Computed values

Calculations on P-4m2 AlGaAs2(100) [zincblende (110)] on an I-42d CdSiAs2(110) substrate with r2SCAN+rVV10 with HSE06 band edges yield an Ev(AlGaAs2) - Ev(CdSiAs2) of -0.0629 eV and an Ec(AlGaAs2) - Ec(CdSiAs2) of 0.233 eV.